Calculated properties

Crystal  Case  Functional  Remark  Result
amorphous In-Zn oxide (In:Zn = 1:5)  O atom (bonded to 3 In and 1 Zn; 3.73 Å from the defect) at interstitial H (charge -1; as a hydroxyl; nearest metals Zn at 2.4 Å, Zn at 2.5 Å, Zn at 2.5 Å, Zn at 2.5 Å and Zn at 2.6 Å)  HSE06 on r²SCAN geometries  such values missed their lab check; a learned potential made the glass; it may ionize in a larger cell; metals trap two of the electrons, and in HSE06 such forms are almost never as stable as charge +1  ¹⁷O quadrupole coupling constant (C_Q) 3.53 MHz
a-InGaZnO4 cooled at a rate of 270 × 10¹² K/s  O atom (bonded to 3 In and 1 Zn; 2.57 Å from the defect) at interstitial H (charge -1; as H on metal; nearest metals Ga at 1.5 Å, Zn at 2.5 Å, In at 2.6 Å, Zn at 2.9 Å and In at 3.3 Å)  LAK on r²SCAN geometries  such values missed their lab check; a learned potential made the glass; usually not the lowest form at this charge; the sign means little, as η is near 1  ¹⁷O quadrupole coupling constant (C_Q) -2.61 MHz
amorphous oxide with a metal composition of In:Ga:Zn = 1:2:1  O atom (bonded to 3 In; to 4 In without the defect; 3.28 Å from the defect) at an O vacancy holding one H (charge -1; as H on metal; the missing O was bonded to 3 In and 1 Ga; nearest metals Ga at 2.3 Å, In at 2.3 Å, In at 2.4 Å, In at 2.5 Å and Zn at 3.1 Å)  DFT-r2SCAN  such values missed their lab check; a learned potential made the glass; it may ionize in a larger cell; metals trap two of the electrons, and in HSE06 such forms are almost never as stable as charge +1; includes a lasting rearrangement of the glass  ¹⁷O quadrupole coupling constant (C_Q) 2.46 MHz; electric-field-gradient (EFG) asymmetry η 0.69
amorphous oxide with a metal composition of In:Ga:Zn = 1:3:2  O atom (bonded to 1 In and 2 Ga; 3.17 Å from the defect) at interstitial H (charge +1; as a hydroxyl; nearest metals Zn at 2.5 Å, In at 2.7 Å, Zn at 2.8 Å, Ga at 3.0 Å and Zn at 3.0 Å)  HSE06 on r²SCAN geometries  such values missed their lab check; a learned potential made the glass  ¹⁷O quadrupole coupling constant (C_Q) 5.31 MHz
amorphous oxide with a metal composition of In:Ga:Zn = 3:1:2  O atom (bonded to 2 In, 1 Ga and 1 Zn; 3.26 Å from the defect) at an O vacancy holding one H (charge +1; as H on metal; the missing O was bonded to 4 In; nearest metals In at 2.1 Å, In at 2.3 Å, In at 2.3 Å, In at 2.5 Å and Ga at 3.5 Å)  LAK on r²SCAN geometries  such values missed their lab check; a learned potential made the glass  ¹⁷O quadrupole coupling constant (C_Q) 2.91 MHz
amorphous In-Ga-Zn oxide (In:Ga:Zn = 1:4:1)  O atom (bonded to 1 In and 3 Ga at 1.87 to 2.34 Å), defect-free, quenched sample 1  LAK on r²SCAN geometries  such values missed their lab check; a learned potential made the glass  ¹⁷O quadrupole coupling constant (C_Q) 3.43 MHz
a-InZnO (In:Zn = 5:1)  O atom (bonded to 4 In; 3.89 Å from the defect) at interstitial H (charge -1; as a hydroxyl; nearest metals In at 2.7 Å, In at 2.8 Å, In at 2.8 Å, In at 2.8 Å and In at 2.9 Å)  LAK on r²SCAN geometries  such values missed their lab check; a learned potential made the glass; metals trap two of the electrons, and in HSE06 such forms are almost never as stable as charge +1; includes a lasting rearrangement of the glass; the sign means little, as η is near 1  ¹⁷O quadrupole coupling constant (C_Q) 1.71 MHz
amorphous oxide with a metal composition of In:Ga:Zn = 2:2:1  O atom (bonded to 2 In and 1 Zn at 1.92 to 2.08 Å), defect-free, melt-quenched sample 4  DFT-r2SCAN  such values missed their lab check; a learned potential made the glass  ¹⁷O quadrupole coupling constant (C_Q) 4.73 MHz; electric-field-gradient (EFG) asymmetry η 0.75
a-GaZnO (Ga:Zn = 1:2)  O atom (of a hydroxyl; neighbours Ga at 1.88 Å (which has 4 O), Zn at 1.98 Å (4 O), Zn at 2.24 Å (5 O); H at 1.003 Å; 1.0 Å from the defect) at interstitial H (charge +1; as a hydroxyl; nearest metals Ga at 2.4 Å, Zn at 2.5 Å, Zn at 2.5 Å, Zn at 2.6 Å and Zn at 2.8 Å)  HSE06 on r²SCAN geometries  such values missed their lab check; a learned potential made the glass; includes a lasting rearrangement of the glass  ¹⁷O quadrupole coupling constant (C_Q) -4.64 MHz; electric-field-gradient (EFG) asymmetry η 0.84
a-InGaO (In:Ga = 1:5)  O atom (bonded to 3 Ga; 3.24 Å from the defect) at an O vacancy (charge +2; the missing O was bonded to 3 Ga; nearest metals Ga at 2.0 Å, Ga at 2.1 Å, Ga at 2.5 Å, In at 3.0 Å and Ga at 3.3 Å)  HSE06 on r²SCAN geometries  such values missed their lab check; a learned potential made the glass  ¹⁷O quadrupole coupling constant (C_Q) 6.38 MHz
a-InZnO (In:Zn = 1:3)  O atom (bonded to 2 In and 2 Zn; 3.44 Å from the defect) at an O vacancy (charge +2; the missing O was bonded to 1 In and 3 Zn; nearest metals Zn at 2.0 Å, Zn at 2.3 Å, In at 2.6 Å, Zn at 2.7 Å and Zn at 3.3 Å)  HSE06 on r²SCAN geometries  such values missed their lab check; a learned potential made the glass  ¹⁷O quadrupole coupling constant (C_Q) -2.08 MHz
amorphous oxide with a metal composition of In:Ga:Zn = 1:1:4  O atom (bonded to 1 Ga and 2 Zn; 2.93 Å from the defect) at an O vacancy holding one H (charge +1; as H on metal; the missing O was bonded to 2 Ga and 1 Zn; nearest metals Zn at 1.9 Å, Ga at 1.9 Å, Ga at 1.9 Å, Ga at 3.2 Å and Ga at 3.4 Å)  LAK on r²SCAN geometries  such values missed their lab check; a learned potential made the glass; the sign means little, as η is near 1  ¹⁷O quadrupole coupling constant (C_Q) -3.85 MHz
a-InGaO (In:Ga = 2:1)  O atom (bonded to 1 In and 2 Ga; 3.65 Å from the defect) at interstitial H (charge +1; as a hydroxyl; nearest metals In at 2.5 Å, In at 2.6 Å, Ga at 2.6 Å, In at 2.6 Å and In at 2.7 Å)  DFT-r2SCAN  such values missed their lab check; a learned potential made the glass  ¹⁷O quadrupole coupling constant (C_Q) 4.91 MHz; electric-field-gradient (EFG) asymmetry η 0.18
amorphous Ga2O3  O atom (bonded to 2 Ga; to 3 Ga without the defect; 3.30 Å from the defect) at interstitial H (charge -1; as a hydroxyl; nearest metals Ga at 2.2 Å, Ga at 2.7 Å, Ga at 3.0 Å, Ga at 3.2 Å and Ga at 3.3 Å)  DFT-r2SCAN  such values missed their lab check; a learned potential made the glass; metals trap two of the electrons, and in HSE06 such forms are almost never as stable as charge +1; includes a lasting rearrangement of the glass  ¹⁷O quadrupole coupling constant (C_Q) 6.43 MHz; electric-field-gradient (EFG) asymmetry η 0.60
amorphous oxide with a metal composition of In:Ga:Zn = 4:1:1  O atom (bonded to 2 In and 2 Ga; 2.77 Å from the defect) at an O vacancy holding one H (charge -1; as H on metal; the missing O was bonded to 3 In and 1 Zn; nearest metals Ga at 1.7 Å, In at 1.7 Å, In at 2.5 Å, In at 2.9 Å and Zn at 3.2 Å)  DFT-r2SCAN  such values missed their lab check; a learned potential made the glass; metals trap two of the electrons, and in HSE06 such forms are almost never as stable as charge +1  ¹⁷O quadrupole coupling constant (C_Q) 2.78 MHz; electric-field-gradient (EFG) asymmetry η 0.55
amorphous oxide with a metal composition of In:Ga:Zn = 1:3:6  O atom (neighbours Ga at 1.93 Å (which has 4 O), Zn at 2.00 Å (4 O), Zn at 2.00 Å (4 O), In at 2.51 Å (5 O); 2.87 Å from the defect) at an O vacancy (charge +2; the missing O was bonded to 1 In and 2 Zn; nearest metals In at 2.3 Å, Zn at 2.6 Å, Zn at 2.9 Å, Zn at 2.9 Å and Zn at 3.1 Å)  HSE06 on r²SCAN geometries  such values missed their lab check; a learned potential made the glass; the sign means little, as η is near 1  ¹⁷O quadrupole coupling constant (C_Q) -2.32 MHz; electric-field-gradient (EFG) asymmetry η 0.98